compound  symmetry  case  theory  remark  result
EtOH adsorbed on α-cristobalite SiO2(101) with 4.9 single silanols per nm²  -  coverage 0.61 per nm², intact  ωB97M-V//r2SCAN+rVV10  the same calculation in r2SCAN+rVV10 missed its lab check  adsorbate binding energy E_b (more negative = stronger binding) -0.81 eV
non-crystalline In-Zn oxide of metal composition In:Zn = 1:5  -  O atom (neighbours Zn at 1.95 Å (which has 4 O), Zn at 1.96 Å (4 O), Zn at 1.96 Å (3 O), Zn at 2.08 Å (4 O); 2.51 Å from the defect) at interstitial H (charge 0; as H on metal; nearest metals Zn at 1.7 Å, Zn at 1.7 Å, Zn at 2.4 Å, Zn at 2.7 Å and Zn at 2.8 Å)  HSE06 on r2SCAN geometries  a learned potential made the glass; this form is never the stable one in HSE06  ¹⁷O isotropic hyperfine coupling constant -19.1 MHz; ¹⁷O hyperfine tensor eigenvalue closest to zero -5.2 MHz; principal ¹⁷O HFCC (middle in magnitude) -5.5 MHz; principal value of A(¹⁷O) with the largest magnitude -46.6 MHz
beta-Ga2O3  -  Fe on the Ga site, charge +1, spin 2, on the Ga site with 6 O at a mean 2.00 Å, about C1 symmetry, nucleus: O with 3 Ga at 1.90 to 2.18 Å and 1 Fe at 1.91 Å, 1.91 Å from the atom with the most spin  DFT-HSE06  the ground state is unsure  ¹⁷O hyperfine coupling (A_xx + A_yy + A_zz)/3 -4.73 MHz; b(¹⁷O) in A∥ = a + 2b 2.72 MHz; eQV_zz/h at the ¹⁷O nucleus -3.94 MHz; asymmetry of the EFG tensor 0.86; net unpaired spin inside the atomic Voronoi polyhedron -0.035 electrons; site-projected net spin of s character (PAW sphere) 0.001 electrons
the aqueous equilibrium [SnF2(OH)2(H2O)2] + HF ⇌ [SnF3(OH)(H2O)2] + H2O  -  -  LC-ωPBE-D3(BJ)/SMD//B3LYP-D4 with no outer waters  not checked against measurements, and ωB97M-V/SMD's mean absolute error on binding constants is 8.1 log units  base-10 logarithm of the equilibrium constant at 25 °C 6.5
Rh  Fm-3m  randomly distributed O interstitials, 12.0 defects per 100 lattice sites  DFT-PBEsol  -  typical spacing from one oxygen atom to the closest other oxygen atom 2.98 Å; typical d_NN(O→Rh) 1.93 Å; typical spacing from one rhodium atom to the closest other rhodium atom 2.56 Å
Ta  Im-3m  freestanding [111]-oriented nanowire, 0.57 nm in diameter,, 4-atom repeat unit  DFT-r2SCAN  partly reconstructed from the ideal cut; magnetic here, unlike the bulk, perhaps spuriously  N(E_F) 0.671 states/(eV atom)
Pb adatom on a free-standing 1H-MoSe2 monolayer containing a single top-layer Se vacancy  -  -  RPBE on r2SCAN+rVV10 geometries  not checked against measurements  energy barrier for penetration through the sheet from above, measured from the landing site 6.39 eV; bottom-to-top penetration barrier (E_b) from the as-landed adsorbed state 4.59 eV
In-Ga-Zn oxide (amorphous, 1:2:1 metal atomic ratio)  -  Ga atom (bonded to 4 O; to 5 O without the defect; 2.62 Å from the defect) at an O vacancy (charge 0; the missing O was bonded to 3 Ga; nearest metals Ga at 1.5 Å, Ga at 1.7 Å, Ga at 2.6 Å, Ga at 3.4 Å and Zn at 3.4 Å)  DFT-r2SCAN  such values missed their lab check; a learned potential made the glass  ⁷¹Ga QCC (C_Q) -13.7 MHz; asymmetry η_Q of the quadrupole coupling tensor 0.61